Simulation summary

* rock-salt CaO (space group Fm-3m), -0.8% biaxial strain in the (111) plane: DFT (LDA) lowest zone-centre optic mode frequency (negative when imaginary) 299.1 cm^-1, direction-averaged optical dielectric constant 3.884, direction-averaged n(0) 1.971, Δn (n$_e$ − n$_o$) 0.006; vs measured: unstrained CaO (NaCl type, Fm-3m): electronic permittivity = 3.28; unstrained CaO (cubic, Fm-3m): refractive index = 1.83 (at 589 nm, light microscopy)
* Nb2Pt (space group P4/nmm): DFT (r2SCAN) cell volume per atom 17.2 Å³/atom
* O$_4$PtSi (space group I4$_1$md): rSCAN computed band-gap energy 1.61 eV
* MgZn$_4$Se$_5$ (magnesium zinc selenide) (space group R3m): PET-OMAD-S+D3(BJ) (machine-learned potential) compression modulus 63 GPa